Q: What does r2SCAN0 give for hexagonal Ce2O3 (at the r2SCAN+U geometry)?
A: The calculated band gap E_g is 4.11 eV.
As measured, Ce2O3 (P-3m1) has a band gap of 2.4 eV.

Q: What does r2SCAN+rVV10, corrected for spin-orbit coupling give for ZnBa3Sb2O9 [P63/mmc]?
A: The calculated band gap E_g is 3.16 eV.

Q: What does r2SCAN+rVV10 give for Os2Si3 [Pbcn]?
A: The calculated band gap E_g is 0.95 eV.
When Os2Si3 (Pbcn) is measured, the band gap is 2.3 eV (orthorhombic).

Q: What does AM05 give for cubic SnRb2Br6?
A: The calculated band gap E_g is 1.44 eV.